{"formula": "LiBe3AlS5", "sg": "Pna21", "xc": "r2SCAN", "ΔHf [eV per atom]": -1.3}
{"formula": "BaTi2Nb2O6", "sg": "P4/mmm", "xc": "r2SCAN+rVV10", "minimum plasma energy over polarizations [eV]": 0.89, "solar absorptance of a flat surface [%]": 59, "plasmonic quality factor −ε1/ε2 at 633 nm": 0.00, "reflectance (633 nm) [%]": 40, "visible light transmittance of a film 10 nm thick [%]": 37}
{"formula": "trigonal Li4CaSn4Te7", "sg": "P3m1", "xc": "r2SCAN+rVV10", "density [g/cm3]": 5.23, "energy relative to competing phases [meV atom⁻¹]": 19, "energy of cohesion [eV per atom]": 3.31}
{"formula": "monoclinic LiMg2InS4", "sg": "P2/m", "xc": "r2SCAN", "density [g/cm3]": 3.43, "energy relative to competing phases [meV atom⁻¹]": 67, "energy of cohesion [eV per atom]": 3.74}
{"formula": "stannite-type Cu2HgSnSe4", "case": "element: Cu", "xc": "r2SCAN, harmonic", "RMS displacement of Cu along one axis at 298 K (r2SCAN) [Å]": 0.143}
{"formula": "tetragonal Nb2GaSb3", "sg": "P-4m2", "xc": "PBEsol", "resistivity ρ at 300 K [uOhm cm]": 48}
{"formula": "ScNbO3F2", "sg": "Pc", "xc": "r2SCAN", "density [g/cm3]": 4.05, "energy relative to competing phases [meV atom⁻¹]": 37, "energy of cohesion [eV per atom]": 6.47}
{"formula": "Sr(HF)2(HF2)F", "sg": "Cmce", "xc": "r2SCAN", "magnetic moment per atom [Bohr magnetons per atom]": 0.0}
{"formula": "CuGa5Se8", "sg": "P-42m", "xc": "r2SCAN", "conduction-band effective mass [m₀]": 0.16}
{"formula": "trigonal AuSb7Te", "sg": "P3m1", "xc": "r2SCAN", "solar absorptance of a flat surface [%]": 26, "plasmonic quality factor −ε1/ε2 at 633 nm": 0.73, "reflectance (633 nm) [%]": 76, "visible light transmittance of a film 10 nm thick [%]": 14, "633 nm reflectivity contrast between light polarizations [points]": 2, "mean interband contribution to Im ε between 800 and 2500 nm": 75.1}
{"formula": "FeScGa2O6", "sg": "R3", "xc": "r2SCAN+U", "ΔHf [eV per atom]": -2.4}
{"formula": "tetragonal SnBrF", "sg": "P4/nmm", "xc": "HSE06", "computed minimum vertical gap between the valence and conduction bands [eV]": 3.08}
{"formula": "trigonal MgMoZn8", "sg": "P-3m1", "xc": "r2SCAN", "density [g/cm3]": 7.32, "energy relative to competing phases [meV atom⁻¹]": 64, "energy of cohesion [eV per atom]": 1.93, "electronic density of states at the Fermi level N(EF) [per eV per atom]": 0.21}
{"formula": "PdHgCd2", "sg": "I4/mmm", "xc": "PBE", "cell volume per atom [Å³/atom]": 20}
{"formula": "Lu2Ag2CdSe5", "sg": "C2/m", "xc": "r2SCAN+rVV10", "ΔHf [eV per atom]": -1.2}
{"formula": "trigonal MgPt2Al2", "sg": "P-3m1", "case": "wavelength: 633, thickness: 10", "xc": "PBEsol, for the best-conducting or the mean polarisation", "remark": "above a zero of ε1 at 2.12 eV that is too damped to count", "Epl of the lowest plasmon mode (best-conducting or average polarization) [eV]": 16.25}